First-principles data

InIr2RhB (P4/mmm) / r2SCAN / real relative permittivity (n² − k²) at 633 nm: 8.2 / imaginary part of the relative permittivity at 633 nm: 30
AuGeS (Amm2) / r2SCAN / real relative permittivity (n² − k²) at 633 nm: 5.5 / imaginary part of the relative permittivity at 633 nm: 3.5
LaPdSb (P63/mmc) / r²SCAN+rVV10 / real relative permittivity (n² − k²) at 633 nm: 0.66 / imaginary part of the relative permittivity at 633 nm: 20
Ag17Ca2 (R-3m) / r2SCAN / real relative permittivity (n² − k²) at 633 nm: -17 / imaginary part of the relative permittivity at 633 nm: 3.8
SrNiZn2 (R-3m) / r2SCAN / real relative permittivity (n² − k²) at 633 nm: -4.0 / imaginary part of the relative permittivity at 633 nm: 11
Ni2CuB (C2/m) / r2SCAN / real relative permittivity (n² − k²) at 633 nm: -10 / imaginary part of the relative permittivity at 633 nm: 17
SbAs3 (Pmmn) / r2SCAN / real relative permittivity (n² − k²) at 633 nm: 3.1 / imaginary part of the relative permittivity at 633 nm: 23
GaIn5Mg6 (Cmmm) / r2SCAN / real relative permittivity (n² − k²) at 633 nm: -23 / imaginary part of the relative permittivity at 633 nm: 36
La3CoIn (C2/m) / r2SCAN / real relative permittivity (n² − k²) at 633 nm: -2.2 / imaginary part of the relative permittivity at 633 nm: 24
Ag2SrNa2As2 (R-3m) / r2SCAN / real relative permittivity (n² − k²) at 633 nm: 14 / imaginary part of the relative permittivity at 633 nm: 5.4
AuCuNbTi (P4mm) / r2SCAN / real relative permittivity (n² − k²) at 633 nm: 6.2 / imaginary part of the relative permittivity at 633 nm: 33
RhLa2Sr (P63/mmc) / r2SCAN / real relative permittivity (n² − k²) at 633 nm: -2.5 / imaginary part of the relative permittivity at 633 nm: 11
Zn6Au2Pt (Fmmm) / r2SCAN / real relative permittivity (n² − k²) at 633 nm: -16 / imaginary part of the relative permittivity at 633 nm: 15
Sn2Pd8Sc (Immm) / r2SCAN / real relative permittivity (n² − k²) at 633 nm: -4.4 / imaginary part of the relative permittivity at 633 nm: 20
Zn5AuNi4 (P4/mmm) / r2SCAN / real relative permittivity (n² − k²) at 633 nm: -8.6 / imaginary part of the relative permittivity at 633 nm: 13
PdIr8 (I4/mmm) / r2SCAN / real relative permittivity (n² − k²) at 633 nm: -28 / imaginary part of the relative permittivity at 633 nm: 37